DFT results

trigonal ordered W0.5Mo0.5Te0.5S1.5 (space group P3m1, trigonal); optB88-vdW; formation energy referenced to the P-6m2 phases of WMoTe4 and WMoS4 51.14 meV per atom